{"formula": "PtAg3Zn4", "sg": "P4/mmm", "case": "(110) surface plane, 4.1 Å film", "xc": "r²SCAN", "remark": "doubtful", "work function [eV]": 4.4}
{"formula": "Sn3Ge2Si2", "sg": "P1", "case": "neutral Ge vacancy (V_Ge) (site 2 of 4), 28-atom cell, from the pure elements", "xc": "HSE", "remark": "doubtful: it includes the strain energy of another functional's geometry", "formation energy E_f [eV]": 1.5}
{"formula": "BaCu6As2", "sg": "P4/mmm", "case": "P dopant on an As site (P_As), 1 in 8", "xc": "vdW-DF2", "remark": "doubtful: it includes the strain energy of another functional's geometry", "substitution energy [eV]": -0.2}
{"formula": "dilead trioxide", "sg": "P2_1/c", "case": "(001) surface plane, 7.2 Å film", "xc": "r²SCAN+rVV10", "VBM depth below vacuum [eV]": 5.7}
{"formula": "CaPdPtGe2", "sg": "I-4m2", "xc": "GGA-PBEsol", "E_f [eV atom⁻¹]": -0.8}
{"formula": "ordered Ga0.25Al0.75P", "sg": "Pmm2", "case": "neutral antisite Al on the Ga sublattice (Al_Ga), under -0.75% of biaxial strain in the (100) plane ({110} on the underlying cubic axes), 32-atom cell", "xc": "PBEsol+D3(BJ)", "strong-absorption onset (α = 10 μm⁻¹) [eV]": 3.188, "reflectance R at λ = 589 nm [%]": 29.73, "n(589 nm)": 3.398, "absorption index k at 589 nm": 0.007, "n(193 nm)": 0.953, "absorption index k at 193 nm": 2.656}
{"formula": "ZrRuAl", "sg": "P31m", "case": "Cd dopant on an Al site (Cd_Al), 1 in 9", "xc": "MS-PBEl", "remark": "doubtful: it includes the strain energy of another functional's geometry", "substitution energy [eV]": 1.4}
{"formula": "In2HfO5", "sg": "Cmcm", "case": "(001) surface plane, 16.1 Å film", "xc": "HISS+SOC", "calculated bandgap energy [eV]": 4.5}
{"formula": "Hf2TaSe3Te3", "sg": "Cm", "case": "neutral Te vacancy (next to 2 Hf and 1 Ta), 27-atom cell, from the pure elements", "xc": "PET-OMat-S (machine-learned potential)", "remark": "doubtful: it includes the strain energy of another functional's geometry", "formation energy E_f [eV]": 2.2}
{"formula": "IrNi2", "sg": "I4/mmm", "case": "Cu dopant on a Ni site (Cu_Ni), 1 in 18", "xc": "HSE", "average DOS within approximately ±0.4 eV of the Fermi level [states/eV per atom]": 0.887}
{"formula": "AlGa3P2As2", "sg": "P-1", "xc": "r²SCAN", "conduction-band effective mass [m0]": 0.23}
{"formula": "CdInSbS", "sg": "R3m", "case": "(11-20) surface plane, 11.0 Å film", "xc": "HSEsol", "remark": "doubtful: it includes the strain energy of another functional's geometry", "surface energy per unit area [J/m2]": 0.3}
{"formula": "KAuBr3", "sg": "C2/m", "xc": "r²SCAN", "mean atomic volume [Å3/atom]": 33}
{"formula": "Zr4CN3", "sg": "P-1", "case": "neutral antisite C on the N sublattice (C_N) (site 3 of 3), 32-atom cell", "xc": "BEEF-vdW", "average DOS within approximately ±0.4 eV of the Fermi level [states/eV per atom]": 0.284}
{"formula": "V2Mo2Ge3Si5", "sg": "Amm2", "case": "Zr dopant on a vanadium site (Zr_V) (next to 3 Ge and 7 Si), 1 in 6", "xc": "r²SCAN", "average DOS within approximately ±0.4 eV of the Fermi level [states/eV per atom]": 0.328}
{"formula": "MgHg3STe3", "sg": "Cm", "xc": "SG4", "calculated bandgap energy [eV]": 0.0}